Calculated properties

| Formula | Space group | System | Theory | Result |
|---|---|---|---|---|
| CuInSiSe4 | I-4 | - | OFR2 | volume 24.5 Å³/atom |
| SrLaAg<sub>2</sub>Sb<sub>2</sub> | #164 | in the unit cell of SrLaPd<sub>2</sub>Sb<sub>2</sub> | r2SCAN | mean distance to the nearest neighbour 2.886 Å; mean distance from the Ag site to its 3 nearest neighbours 2.654 Å |
| MgZnCdSe<sub>2</sub>Te | #8 | - | r2SCAN | hole mass (harmonic mean over directions) 0.412 m_e; highest zone-centre vibration of the computed cell 313.1 cm⁻¹; energy of mixing from MgZn2Se2Te and MgCd2Se2Te in the P3m1 structure 0.453 meV/atom |
| In<sub>4</sub>AlP<sub>3</sub>N<sub>2</sub> | #8 | - | r2SCAN | volume 20.0 Å³/atom |